DFT results

We ran HSE06 on O3-NaScO$_2$ (#166) and found that its theoretical band gap is 5.87 eV.
We ran r2SCAN+U+rVV10 on NaMn$_2$O$_3$(OH) (#36) and found that its volume is 9.8 Å³ per atom.